SCAN run on hafnium germanate (HfGeO₄) (P4̄m2, No. 115) finished: average electron effective mass = 0.27 m_0
PET-OMAD-S+D3(BJ) (machine-learned potential) run on bismuth indate (BiInO₃) (Pnma, No. 62), +2% (001) biaxial strain finished: ΔE vs. the undeformed cell = 7.167 meV/atom, ⟨σ∥⟩ (tension positive) = 4.164 GPa
DFT (PBEsol) run on SbGaNAs (P3m1, No. 156) finished: volume = 19.4 Å^3/atom
DFT (PBE) run on CoPt3GeSi3 (Pm) finished: heat of formation = -0.59 eV atom⁻¹
HSE06 hybrid DFT run on In2AlAsP2 (P3m1), at 2 GPa finished: computed band gap Eg = 1.52 eV
GFN1-xTB (tight binding) run on Al2GaP2As (P3m1) finished: volume = 21.9 Å^3/atom
DFT (PBEsol) run on molybdenum monophosphide (MoP) (P6̄m2, No. 187) finished: density of electronic states g(E) within roughly 0.2 eV on either side of the Fermi level = 0.384 states/eV per atom, mean Fermi speed = 6.316 10⁵ m/s, polycrystalline shear modulus in the Voigt-Reuss-Hill approximation = 145.7 GPa, Young's modulus (Voigt–Reuss–Hill average) = 363.0 GPa, C11 = 366.1 GPa, C12 = 131.4 GPa
DFT (PBE) run on NaAuClBr (R3m), on the lattice of NaAgClBr finished: average nearest-neighbor distance = 2.784 Å, average distance from the Au site to its 6 nearest neighbors = 2.871 Å